Simulation summary

| Crystal | Symmetry | Case | Method | Result |
|---|---|---|---|---|
| Ta2Mo2SSe6I | #8 | middle dopant pair | r²SCAN+D3(BJ) | unit-cell edge length a 11.73 Å; unit cell dimension b 6.774 Å; c-axis lattice parameter 14.30 Å; shortest I–I distance 4.746 Å |
| cadmium indate | #141 | arsenic atom occupying a cadmium lattice site, 1 out of 4 | DFT-r2SCAN | unit-cell edge length a 6.502 Å; c-axis lattice parameter 9.350 Å; doped-site bond distance d_avg, averaged over the 4 nearest neighbours 2.088 Å; change in average atomic volume 1.383 % |
| tetragonal yttrium disilicide | - | scandium atom occupying an yttrium lattice site, 1 out of 10 | DFT-r2SCAN | unit-cell edge length a 3.920 Å; c-axis lattice parameter 14.83 Å; doped-site bond distance d_avg, averaged over the 12 nearest neighbours 3.036 Å; change in average atomic volume -0.654 % |
| hP12-tungsten diboride | - | gold atom occupying a tungsten lattice site, 1 out of 16 | DFT-r2SCAN | unit-cell edge length a 3.017 Å; c-axis lattice parameter 14.06 Å; doped-site bond distance d_avg, averaged over the 10 nearest neighbours 2.488 Å; change in average atomic volume 1.149 % |